First-principles data

* trigonal K$_3$NaCu$_2$F$_9$ (P$\bar{3}$m1, no. 164): DFT-HSE06 calculated band gap 1.02 eV